DFT results

PBEsol gives rhombohedral Nb₃C₂ [R3m] a theoretical density of 7.872 g/cm³, an average nearest-neighbor distance of 2.162 Å, an a-axis length of 3.134 Å, a unit-cell edge length c of 22.52 Å and a mean radius of the first coordination shell around the niobium site of 2.199 Å. r²SCAN gives PtRh2 [I4/mmm] a theoretical density of 15.58 g/cm³, an average nearest-neighbor distance of 2.672 Å, an a-axis length of 2.718 Å, a unit-cell edge length c of 11.57 Å and an average Rh-site bond length (12 nearest neighbors) of 2.709 Å. r²SCAN gives rhombohedral In₂SiO [R-3m] a theoretical density of 5.952 g/cm³, an average nearest-neighbor distance of 2.373 Å, an a-axis length of 3.692 Å, a unit-cell edge length c of 38.82 Å and an average Si-site bond length (6 nearest neighbors) of 2.723 Å. r²SCAN predicts that tetragonal strontium orthoplumbate (Sr₂PbO₄) [I4/mmm] has a theoretical density of 6.532 g/cm³, an average nearest-neighbor distance of 2.192 Å, an a-axis length of 4.239 Å, a unit-cell edge length c of 12.63 Å and an average Pb-site bond length (6 nearest neighbors) of 2.126 Å. r²SCAN+D3(BJ) gives monoclinic LaSc₂F₃At₆ [Cm] a theoretical density of 7.386 g/cm³, an average nearest-neighbor distance of 2.699 Å, an a-axis length of 7.056 Å, a b lattice parameter of 12.24 Å, a unit-cell edge length c of 8.384 Å and a cell angle beta (conventional cell) of 106.3 deg. r²SCAN predicts that cubic MgPtAgIn [F-43m] has a theoretical density of 10.48 g/cm³, an average nearest-neighbor distance of 2.833 Å, an a-axis length of 6.544 Å and an average Ag-site bond length (8 nearest neighbors) of 2.833 Å. r²SCAN gives tetragonal MgTiGa₆ [P4/mmm] a theoretical density of 6.250 g/cm³, an average nearest-neighbor distance of 2.824 Å, an a-axis length of 5.740 Å, a unit-cell edge length c of 3.956 Å and an average Ti-site bond length (12 nearest neighbors) of 2.832 Å. HSE06 predicts that rhombohedral BaSr₂Sc₄O₉ [R-3m] has a theoretical density of 4.723 g/cm³, an average nearest-neighbor distance of 2.161 Å, an a-axis length of 5.716 Å, a unit-cell edge length c of 23.72 Å, a mean interatomic distance between barium and its 9 nearest neighbouring atoms of 2.943 Å and a mean interatomic distance between strontium and its 9 nearest neighbouring atoms of 2.804 Å.